First-principles data

r2SCAN+rVV10 gives RhSnS3 (P21/m) a hyperbolic spectral bandwidth Δ(ħω) of 0.09 eV and an average imaginary part of the interband relative permittivity (800–2500 nm) of 11.
DFT (r2SCAN) predicts that HfTi4Ir5 (P4/mmm) has a Fermi-level DOS including spin-orbit effects of 0.74 per eV per atom and an atomisation energy per atom including spin-orbit effects of 6.59 eV/atom.
DFT (r2SCAN) gives Hf4Mn (I4/m) a net magnetic moment μ of 0.00 μB/atom.
DFT (r2SCAN) gives YPd9Zn2 (P4/mmm) a DOS at the Fermi level of 0.94 per eV per atom.
r2SCAN shifted to the HSE06 gap + spin-orbit coupling predicts that KBiW2O8 (C2/c) has a direct optical absorption onset E_onset at 1 μm⁻¹ of 3.78 eV, a computed blueshift of the absorption onset from the bandgap of 0.14 eV, a direct optical absorption onset E_onset at 10 μm⁻¹ of 3.82 eV, a direct-transition absorption coefficient α(589 nm) of 0.00 per μm and a photovoltaic efficiency limit of a 0.5 μm film from direct optical transitions of 0.3 %.
DFT (r2SCAN) gives Ni3Zn (Pmmn) a Ni 3d partial density of states at the Fermi level per eV per Ni atom of 1.09 and a Zn 3d partial density of states at the Fermi level per eV per Zn atom of 0.016.
DFT (r2SCAN) gives Co3Pt (P4/mmm) a formation energy from the elements of -0.03 eV/atom.
DFT (r2SCAN) predicts that RhCu5Al6 (Cmmm) has a Bader volume averaged over Rh sites of 25.1 Å3, a Bader volume averaged over Cu sites of 17.4 Å3 and a Bader volume averaged over Al sites of 7.2 Å3.
DFT (r2SCAN) gives La2GeSi (C2/m) a K_0 of 66 GPa.
r2SCAN+U gives SrWF6 (P-1) a B/G ratio of 1.82, a v_l of 3.22 km s⁻¹, a speed of sound (transverse waves) of 1.82 km s⁻¹, an average acoustic velocity of 2.02 km s⁻¹, a T_Debye of 241 K and a κ_min of 0.61 W m⁻¹ K⁻¹.
r2SCAN+rVV10 predicts that K2CdZr3S8 (R3m) has an energy offset between the first and second valence bands of 0.48 eV.
DFT (r2SCAN) predicts that PrNpO4 (R-3m) has a distance between the nearest neptunium and oxygen atoms of 2.12 Å and a distance between the nearest praseodymium and oxygen atoms of 2.46 Å.